a single Ti adatom on bare MgO(100) / transition-state theory on PBEsol with r2SCAN+rVV10's prefactor (remark: the same calculation in r2SCAN+rVV10 missed its lab check on barriers) / hop frequency per pathway in the easiest direction at 25 °C: 0.62 s⁻¹ / hop frequency per pathway in the easiest direction at 100 °C: 160 s⁻¹ / hop frequency per pathway in the easiest direction at 250 °C: 90000 s⁻¹ / hop frequency per pathway in the easiest direction at 400 °C: 3e+06 s⁻¹